C₄H₄Br₂HgN₂ (C2/c) was studied in HSE06+D3(BJ), where its calculated direct gap Eg,dir equals 3.194 eV, its VRH shear modulus G equals 4.12 GPa, its E_Hill equals 11.24 GPa, its Poisson's ratio (Voigt–Reuss–Hill average) equals 0.365, its polycrystalline P-wave velocity equals 2.203 km/s and its transverse acoustic velocity vT in polycrystalline form equals 1.016 km/s.